Computed values

At the r²SCAN on HSE06 geometries level, the Zr-vacancy pair (Zr(Hf)–V(O)) in ferroelectric orthorhombic hafnium oxide (charge -1, spin 1/2, on the O site with 4 Hf at a mean 2.18 Å, about C1 symmetry, nucleus: Hf with 6 O at 2.05 to 2.22 Å, 3.22 Å from the atom with the most spin) (remark: the electron may be partly the host's own) shows a spin density integrated over the atom's Voronoi cell of 0.084 electrons.
According to HSE06, the N-N pair (N(O)–N(O)) in HZO [Pc] (polar orthorhombic phase, Hf and Zr in alternate (001) planes, charge +1, spin 1/2, on the O site with 1 Hf and 2 Zr at a mean 2.11 Å and the O site with 1 Hf and 2 Zr at a mean 2.11 Å, about C1 symmetry, nucleus: O with 2 Zr at 2.11 to 2.34 Å and 2 Hf at 2.14 to 2.16 Å, 2.53 Å from the atom with the most spin) has an oxygen-17 hyperfine interaction tensor eigenvalue closest to zero of -3.28 MHz, a ¹⁷O A-tensor eigenvalue of intermediate magnitude of -3.38 MHz, a ¹⁷O HFC principal value Aii (greatest in magnitude) of -8.19 MHz and a core-polarization contribution to the ¹⁷O isotropic hyperfine coupling constant of 0.89 MHz.
At the HSE06 level, the C-Ti pair (C(Si)–Ti(Si)) in beta-silicon nitride [P6_3/m] (total magnetic moment 0 μB for q = 0 and 1 μB for q = -1, metastable configuration at q = 0) shows a mass-weighted displacement ΔQ between charge states 0 and -1 of 0.96 amu^½ Å and a maximum atomic displacement between charge states 0 and -1 of 0.07 Å.
At the optB88-vdW on rev-vdW-DF2 geometries level, an ordered monolayer of the sulfonic acid C6H6O3S (R-SO3H → RSO3* + H*, R = phenyl, H* on a surface anion) on pristine m-ZrO2(001) (remark: not checked against measurements; the surface may rebuild to a lower form; a small difference, which magnifies errors; at one density or more, includes a rearrangement of the surface) shows a reaction energy per additional molecule as coverage goes from 2.48 to 3.73 nm⁻² (negative if favourable) of -2.7 eV.